Calculated properties

At the r2SCAN level, an O atom (bonded to 2 Ga and 2 Zn; 2.49 Å from the defect) at interstitial H (charge -1; as H on metal; nearest metals Ga at 1.7 Å, Zn at 1.8 Å, Ga at 2.2 Å, Zn at 3.0 Å and Ga at 3.1 Å) in amorphous Ga-Zn oxide (Ga:Zn = 2:1) (remark: such values missed their lab check; a learned potential made the glass; usually not the lowest form at this charge) shows a nuclear quadrupole coupling constant C_Q of ¹⁷O of 1.69 MHz and a quadrupolar asymmetry parameter η_Q of 0.72.
At the HSE06 on r2SCAN geometries level, an O atom (bonded to 3 Ga; 3.19 Å from the defect) at an O vacancy holding two H (charge 0; as two H on metals; the missing O was bonded to 3 Ga and 1 Zn; nearest metals Ga at 1.7 Å, Ga at 2.0 Å, Ga at 2.4 Å, Zn at 2.7 Å and Ga at 3.5 Å) in amorphous In-Ga-Zn-O (In:Ga:Zn = 1:4:1) (remark: such values missed their lab check; a learned potential made the glass) shows a nuclear quadrupole coupling constant C_Q of ¹⁷O of 6.14 MHz.
At the r2SCAN level, an O atom (bonded to 3 In and 1 Zn at 1.92 to 2.34 Å) in amorphous In-Ga-Zn-O (In:Ga:Zn = 3:1:1) (melt-quench model no. 5, without defects) (remark: such values missed their lab check; a learned potential made the glass) shows a nuclear quadrupole coupling constant C_Q of ¹⁷O of 1.67 MHz and a quadrupolar asymmetry parameter η_Q of 0.76.
According to r2SCAN, an O atom (bonded to 2 In and 2 Zn; 3.64 Å from the defect) (the higher in coupling of 2 such) at an O vacancy with one H 3.2 Å away (charge -1; as H on metal; the missing O was bonded to 1 In, 1 Ga and 1 Zn; the metals nearest to the vacant site are In at 1.7 Å, In at 2.0 Å, In at 2.3 Å, Zn at 2.3 Å and Zn at 3.7 Å) in amorphous In-Ga-Zn-O (In:Ga:Zn = 5:1:6) (remark: such values missed their lab check; a learned potential made the glass; the structure isn't a minimum in HSE06; metals trap two of the electrons, and in HSE06 such forms are almost never as stable as charge +1) has a nuclear quadrupole coupling constant C_Q of ¹⁷O of -3.23 MHz and a quadrupolar asymmetry parameter η_Q of 0.47.
At the HSE06 on r2SCAN geometries level, an O atom (bonded to 1 In and 2 Zn; to 2 In and 2 Zn without the defect; 3.48 Å from the defect) at interstitial H (charge -1; as a hydroxyl; nearest metals Zn at 2.6 Å, Zn at 2.7 Å, Ga at 2.7 Å, In at 2.8 Å and Ga at 2.9 Å) in amorphous In-Ga-Zn oxide (In:Ga:Zn = 1:3:2) (remark: such values missed their lab check; a learned potential made the glass; metals trap two of the electrons, and in HSE06 such forms are almost never as stable as charge +1; the sign means little, as η is near 1) shows a nuclear quadrupole coupling constant C_Q of ¹⁷O of 2.06 MHz.
According to r2SCAN, an O atom (neighbours Zn at 1.96 Å (which has 4 O), In at 2.06 Å (5 O), In at 2.10 Å (5 O); 2.63 Å from the defect) at an O vacancy (charge 0; the missing O was bonded to 2 Ga and 1 Zn; nearest metals Ga at 1.5 Å, Zn at 1.8 Å, In at 2.5 Å, Ga at 3.0 Å and Zn at 3.2 Å) in amorphous In-Ga-Zn oxide (In:Ga:Zn = 2:3:1) (remark: such values missed their lab check; a learned potential made the glass) has a nuclear quadrupole coupling constant C_Q of ¹⁷O of 4.45 MHz and a quadrupolar asymmetry parameter η_Q of 0.75.
At the HSE06 on r2SCAN geometries level, an O atom (bonded to 1 In and 2 Zn; 3.08 Å from the defect) at an O vacancy with one H 3.7 Å away (charge +1; as H on metal; the missing O was bonded to 3 In and 2 Zn; the metals nearest to the vacant site are Zn at 2.2 Å, In at 2.2 Å, In at 2.3 Å, In at 2.5 Å and Zn at 2.5 Å) in amorphous In-Ga-Zn-O (In:Ga:Zn = 2:1:3) (remark: such values missed their lab check; a learned potential made the glass) shows a nuclear quadrupole coupling constant C_Q of ¹⁷O of 3.39 MHz.
At the LAK on r2SCAN geometries level, an O atom (bonded to 3 Ga; 3.51 Å from the defect) at interstitial H (charge -1; as H on metal; nearest metals Zn at 1.6 Å, Ga at 1.7 Å, Ga at 3.0 Å, Ga at 3.1 Å and Ga at 3.6 Å) in amorphous Ga-Zn oxide (Ga:Zn = 5:1) (remark: such values missed their lab check; a learned potential made the glass; usually not the lowest form at this charge) shows a nuclear quadrupole coupling constant C_Q of ¹⁷O of 5.78 MHz.
According to HSE06 on r2SCAN geometries, an O atom (bonded to 1 Ga and 3 Zn; 3.15 Å from the defect) at an O vacancy (charge 0; the missing O was bonded to 3 Ga; nearest metals Ga at 1.5 Å, Ga at 1.9 Å, Ga at 2.1 Å, Zn at 3.2 Å and Zn at 3.6 Å) in Ga-Zn-O in the amorphous phase (Ga:Zn at. ratio 1:1) (remark: such values missed their lab check; a learned potential made the glass; includes a lasting rearrangement of the glass; the sign means little, as η is near 1) has a nuclear quadrupole coupling constant C_Q of ¹⁷O of -2.04 MHz.
According to HSE06 on r2SCAN geometries, an O atom (bonded to 2 In and 1 Ga; 3.47 Å from the defect) at an O vacancy (charge 0; the missing O was bonded to 1 In, 1 Ga and 2 Zn; nearest metals Ga at 1.7 Å, Zn at 2.0 Å, In at 2.4 Å, Zn at 2.5 Å and Ga at 3.2 Å) in amorphous In-Ga-Zn-O (In:Ga:Zn = 3:2:1) (remark: such values missed their lab check; a learned potential made the glass) has a nuclear quadrupole coupling constant C_Q of ¹⁷O of 3.70 MHz.
At the r2SCAN level, an O atom (bonded to 4 In; 3.10 Å from the defect) at an O vacancy (charge +2; the missing O was bonded to 3 In; nearest metals In at 2.0 Å, In at 2.3 Å, Zn at 3.3 Å, In at 3.3 Å and In at 3.6 Å) in In-Zn-O in the amorphous phase (In:Zn at. ratio 2:1) (remark: such values missed their lab check; a learned potential made the glass; the structure isn't a minimum in HSE06; includes a lasting rearrangement of the glass) shows a nuclear quadrupole coupling constant C_Q of ¹⁷O of -2.02 MHz and a quadrupolar asymmetry parameter η_Q of 0.78.
At the LAK on r2SCAN geometries level, an O atom (bonded to 1 Ga and 2 Zn; 2.77 Å from the defect) at an O vacancy with one H 2.3 Å away (charge -1; as H on metal; the missing O was bonded to 1 Ga and 3 Zn; the metals nearest to the vacant site are Zn at 1.3 Å, Ga at 1.5 Å, Zn at 2.0 Å, Zn at 2.4 Å and Zn at 3.5 Å) in amorphous Ga-Zn oxide (Ga:Zn = 1:5) (remark: such values missed their lab check; a learned potential made the glass; metals trap two of the electrons, and in HSE06 such forms are almost never as stable as charge +1) shows a nuclear quadrupole coupling constant C_Q of ¹⁷O of 4.23 MHz.